Calculated properties

At the DFT-r2SCAN level, Ga2Al2BN5 in Imm2 shows a formation enthalpy of -1.0 eV/atom.